First-principles data

YMgSi3 (Cmcm)
functional: r2SCAN meta-GGA
wavelength at the reflectance minimum: 460 nm
reflectance at the local minimum of the reflection spectrum: 48 %

Zr4ZnGa3 (Pmm2)
functional: r2SCAN meta-GGA
wavelength at the reflectance minimum: 530 nm
reflectance at the local minimum of the reflection spectrum: 36 %

Pd2TaGa (P4/mmm)
functional: r2SCAN meta-GGA
wavelength at the reflectance minimum: 420 nm
reflectance at the local minimum of the reflection spectrum: 39 %

TiRh2Cu (Pmmn)
functional: r2SCAN meta-GGA
wavelength at the reflectance minimum: 650 nm
reflectance at the local minimum of the reflection spectrum: 52 %

MgCu2As2 (I4/mmm)
functional: r2SCAN meta-GGA
wavelength at the reflectance minimum: 540 nm
reflectance at the local minimum of the reflection spectrum: 41 %

Gd2CBr (P63/mmc)
functional: r2SCAN meta-GGA
wavelength at the reflectance minimum: 540 nm
reflectance at the local minimum of the reflection spectrum: 22 %

YZn3Mn4O12 (Im-3)
functional: r2SCAN+U
wavelength at the reflectance minimum: 440 nm
reflectance at the local minimum of the reflection spectrum: 20 %

La2NS (R-3m)
functional: r2SCAN meta-GGA
wavelength at the reflectance minimum: 610 nm
reflectance at the local minimum of the reflection spectrum: 5 %